Simulation summary

Nb₆VZr in Amm2, No. 38 was studied in r2SCAN, where its D(E) averaged from about 0.4 eV below to about 0.4 eV above EF equals 1.439 states/eV per atom.
Within r2SCAN, a neutral Cu vacancy in CuNi in R3̄m, No. 166 (supercell size: 36 atoms) is found to have a D(E) averaged from about 0.4 eV below to about 0.4 eV above EF of 0.790 states/eV per atom, a spin polarization near EF of -60.81 %, a total spin moment per cell of 11.91 μ_B and a largest atomic spin magnetic moment of 0.773 μ_B.
Within SCAN+rVV10, ordered Hf₀.₅Ti₀.₅Nb₃ in Cmmm, No. 65 is found to have a D(E) averaged from about 0.4 eV below to about 0.4 eV above EF of 1.488 states/eV per atom.
Within r2SCAN, substitutional Nb on the Pu site in PuSrO₄ in R3̄m, No. 166 (1 out of 4) (remark: doubtful) is found to have a D(E) averaged from about 0.4 eV below to about 0.4 eV above EF of 0.029 states/eV per atom and a spin polarization near EF of 92.48 %.
Within rev-vdW-DF2, substitutional Ag on the Hf site (14-fold site) in AlHf₃N in Cmcm, No. 63 (1 out of 18) is found to have a D(E) averaged from about 0.4 eV below to about 0.4 eV above EF of 0.533 states/eV per atom.
A neutral Ag-on-Y antisite (next to 5 Ag and 3 Ga) in Y4Ag3Ga in R-3m (32-atom cell) was studied in r2SCAN, where its D(E) averaged from about 0.4 eV below to about 0.4 eV above EF equals 0.683 states/eV per atom.
A neutral O interstitial in YSc2GaN in P4/mmm (30-atom cell) was studied in HISS, where its D(E) averaged from about 0.4 eV below to about 0.4 eV above EF equals 0.329 states/eV per atom.
Within rev-vdW-DF2, PtNi₅PdGe₄ in P3m1, No. 156 is found to have a D(E) averaged from about 0.4 eV below to about 0.4 eV above EF of 0.546 states/eV per atom.